Computed values

Task: estimate the optB86b-vdW on r2SCAN geometries result for vacancy-mediated migration of Pt in NbN (P-6m2, No. 187) (on Nb's site, paired with a vacancy of Nb) (remark: the same calculation in r2SCAN missed its lab check).
Answer: activation energy of diffusion at a fixed vacancy concentration 2.20 eV

Q: What does r2SCAN+rVV10 give for a surface O atom (bonded to H and Ta, and to Mo of the adsorbate; 1.9 Å below the adsorbate-free surface's top heavy atom) beside intact adsorbed MoO2Cl2 on amorphous Ta2O5 bearing 4.7 OH groups per square nanometer (coverage 0.79 per nm²) (remark: one small patch, and a learned potential made the glass; the surface is metastable, as it has a lower form)?
A: The bond length O-H is 0.96 Å, the bond length O-Ta is 2.20 Å and the bond length O-Mo (to the adsorbate) is 2.05 Å.

Q: What does DD-PBE0 on r2SCAN geometries give for Au interstitial in hydrogenated amorphous silicon nitride (a-SiN:H, 20 at.% H) (charge +1, mean over cells) (remark: not checked against measurements; the glass is a bond-switching model; the guest binds to a flaw of the glass in some cells)?
A: The barrier to migrate 10 Å from its lowest site is 2.18 eV.

Q: What does optB88-vdW//rev-vdW-DF2 give for the reaction Co(acac)3* → Co(acac)2* + acac* on Co/Si-terminated CoSi2(110) (acac: acetylacetonate) (remark: this method puts whole depositions too far uphill)?
A: The reaction energy (each species adsorbed separately) is -2.11 eV.

Q: What does ωB97M-V/C-PCM//B3LYP-D4 give for F⁻ attack on the Si-N bond of Si(NH2)2-NH in the Si(NH2)2NH(SiH2NH)3 ring, a silicon nitride cluster model, in water (3 further explicit waters, etchant at 1 mol/L, associative path) (remark: this method missed its lab check; the change with temperature is unreliable; ωB97M-V's Si-N barriers are far below those from measured etch rates)?
A: The log10 of the Eyring rate per bond in s⁻¹ (80 °C, 1 mol/L of etchant) is -1.8.

Task: estimate the PBE0-D3(BJ)/SMD//B3LYP-D4 result for the aqueous cleavage of the In-O bond of In(OH)2(H2O)-OIn(OH)2(H2O) (a cluster model of In2O3) by NH2OH (by its O) (3 further explicit waters, etchant at 1 mol/L, a path on which the metal first binds the new group) (remark: this method missed its lab check; the metal has fewer neighbors than in many solids, so may react far more easily than its film; the metal may hold too few waters; ωB97M-V's barriers on metals are below measured ones; forms with a further bridge, which can be much lower, were left out).
Answer: Gibbs energy barrier at 25 °C (largest rise from the reactants or any minimum reached first) 53.0 kJ/mol and log10 of the Eyring rate per bond in s⁻¹ (25 °C, 1 mol/L of etchant) 3.5

Q: What does HSE06 give for interstitial vanadium diffusion in Si2N2O (Cmc21, No. 36) (path: the lowest for long-range travel along one line, charge +2) (remark: a rival form or path lies close; the supercell may bias an open shell's anisotropy; not checked against measurements)?
A: The lowest principal value of the saddle's elastic dipole less the ground state's orientation average (positive if it expands the crystal) is 2.0 eV, the middle principal value of the saddle's elastic dipole less the ground state's orientation average (positive if it expands the crystal) is 4.2 eV and the highest principal value of the saddle's elastic dipole less the ground state's orientation average (positive if it expands the crystal) is 10.8 eV.

Q: What does r²SCAN give for an O atom (bonded to 3 In and 1 Zn; 3.29 Å from the defect) at an O vacancy with one H 3.8 Å away (charge -1; as H on metal; the missing O was bonded to 3 In and 1 Zn; the metals nearest to the vacant site are Zn at 1.8 Å, In at 1.8 Å, In at 2.2 Å, Zn at 2.9 Å and In at 3.2 Å) in amorphous In-Zn-O with In:Zn = 2:1 (remark: such values missed their lab check; a learned potential made the glass; it may ionize in a larger cell; metals trap two of the electrons, and in HSE06 such forms are almost never as stable as charge +1)?
A: The quadrupole coupling C_Q of ¹⁷O is -1.02 MHz and the field-gradient asymmetry η is 0.71.